Calculated properties

When monoclinic Mn1 Ta2 V1 (P2/m) (-1% biaxial strain in the (001) plane) is calculated with LDA, the electronic DOS in a window of about ±0.2 eV centered on the Fermi energy is 0.903 states/eV per atom, the mean Fermi velocity ⟨v_F⟩ is 4.021 10⁵ m/s, the strain energy per atom is 2.914 meV per atom and the average in-plane stress (tensile positive) is -2.981 GPa.

We ran SevenNet-l3i5 (machine-learned potential) on AuCu3Sn4 (P2/m) and found that its heat of formation is -0.05 eV atom⁻¹.

When L11 NiCu (R-3m) (-2.4% biaxial strain in the (0001) plane) is calculated with LDA (remark: doubtful), the electronic DOS in a window of about ±0.2 eV centered on the Fermi energy is 0.781 states/eV per atom.

We ran PBEsol on tetragonal Ag1 In2 Sn2 (I4/mmm) (+2% uniaxial strain along [110]) and found that its length of lattice vector a is 3.264 Å, its c-axis length is 22.63 Å, its density ρ is 7.924 g/cm3, its mean nearest-neighbor separation is 3.109 Å, its min. In–1NN distance is 3.264 Å and its distance from In to its farthest first-shell neighbor is 3.407 Å.